DFT results

Ir2Ga (space group P2/m), neutral Ga vacancy, in the gallium-rich limit, using a cell of 24 atoms | r2SCAN | formation energy E_f 2.5 eV
PbC2N2S2 (space group C2/c), neutral N-on-C antisite defect, 28-atom simulation cell, with respect to the elemental phases | r2SCAN | formation energy E_f 1.5 eV
ScCu9In2 (space group C2/m), neutral Cu vacancy (site 1 of 3), 36-atom simulation cell, with respect to the elemental phases | PET-OMAD-S (machine-learned potential) | formation energy E_f 0.4 eV
Ti3AuC (space group Pm-3m), neutral C vacancy, 40-atom cell, from the pure elements | OFR2 (remark: doubtful: it includes the strain energy of another functional's geometry) | formation energy E_f 2.8 eV
RbCu2Br3 (space group Cmcm), neutral Br vacancy (5-fold site), 24-atom simulation cell, with respect to the elemental phases | PBEsol | formation energy E_f 3.4 eV
TaWS4 (space group Pmmn), neutral S vacancy (next to 2 Ta and 1 W), 24-atom simulation cell, with respect to the elemental phases | rev-vdW-DF2 (remark: doubtful: it includes the strain energy of another functional's geometry) | formation energy E_f 3.3 eV
La4SnSbSe2 (space group P2/m), neutral La vacancy (next to 1 Sb, 3 Se and 2 Sn), 32-atom cell, from the pure elements | optPBE-vdW (remark: doubtful: it includes the strain energy of another functional's geometry) | formation energy E_f 3.6 eV
La2Pd3AuP4 (space group P-4m2), neutral P-on-Pd antisite defect (4-fold site), 40-atom simulation cell, with respect to the elemental phases | vdW-DF2 (remark: doubtful: it includes the strain energy of another functional's geometry) | formation energy E_f 2.5 eV
La2PdCuGe2 (space group P-6m2), neutral Cu vacancy, 24-atom simulation cell, with respect to the elemental phases | HSE06 (remark: doubtful: it includes the strain energy of another functional's geometry) | formation energy E_f 1.2 eV
Ti2BN (space group Cmcm), neutral N vacancy, 32-atom simulation cell, with respect to the elemental phases | PBEsol | formation energy E_f 3.7 eV
Mg2Pb2SnS5 (space group R3m), neutral S vacancy (site 5 of 5), 30-atom simulation cell, with respect to the elemental phases | LDA (remark: doubtful: it includes the strain energy of another functional's geometry) | formation energy E_f 2.9 eV
TaSiC2 (space group R3m), neutral C vacancy (site 6 of 8), 48-atom simulation cell, with respect to the elemental phases | r2SCAN+SOC (remark: doubtful: it includes the strain energy of another functional's geometry) | formation energy E_f 0.8 eV
Fe2PtPdNi8 (space group P4/mmm), neutral Pd vacancy, 48-atom simulation cell, with respect to the elemental phases | PBEsol | formation energy E_f 1.3 eV
Ti5Co3 (space group P63/mcm), neutral Ti vacancy (8-fold site), in the cobalt-rich limit, using a cell of 32 atoms | r2SCAN | formation energy E_f 1.1 eV
Pb6STe5 (space group P-1), neutral Pb vacancy (next to 2 S and 4 Te), 24-atom cell, from the pure elements | HSE06 (remark: doubtful: it includes the strain energy of another functional's geometry) | formation energy E_f 2.3 eV
MgLaScIn (space group F-43m), neutral Sc-on-La antisite defect, 32-atom simulation cell, with respect to the elemental phases | MACE-MPA-0 (machine-learned potential) | formation energy E_f 0.3 eV
TaW2MoAs6 (space group Cm), neutral W vacancy (6-fold site), 30-atom cell, from the pure elements | PBEsol | formation energy E_f 1.9 eV
Sr2Cu2SSeF2 (space group P4mm), neutral S-on-Cu antisite defect, 32-atom simulation cell, with respect to the elemental phases | SevenNet-0+D3(BJ) (machine-learned potential) | formation energy E_f 0.9 eV
Y3Si2 (space group P4/mbm), neutral Y vacancy (6-fold site), in the yttrium-rich limit, using a cell of 30 atoms | MACE-MPA-0 (machine-learned potential) | formation energy E_f 2.9 eV
SrMgAg5 (space group I-4m2), neutral Ag vacancy (11-fold site), 28-atom cell, from the pure elements | r2SCAN | formation energy E_f 0.7 eV
RhAl5 (space group I4/mcm), neutral Al vacancy (9-fold site), in the aluminum-rich limit, using a cell of 48 atoms | SCAN+rVV10 (remark: doubtful: it includes the strain energy of another functional's geometry) | formation energy E_f 1.6 eV
Ti4Al5 (space group I4/mmm), neutral Ti-on-Al antisite (next to 8 Al and 4 Ti), 27-atom cell, Al-rich | PET-OMAD-S (machine-learned potential) | formation energy E_f 1.8 eV
LiLa2AuO2Te2 (space group P-4m2), neutral La-on-Au antisite defect, 32-atom simulation cell, with respect to the elemental phases | PBEsol | formation energy E_f -0.1 eV
CsNa2H2F (space group Immm), neutral F vacancy, 30-atom simulation cell, with respect to the elemental phases | SevenNet-0 (machine-learned potential) (remark: doubtful: it relaxed to a cell whose proportions differ from the given one's by over 8%) | formation energy E_f 5.0 eV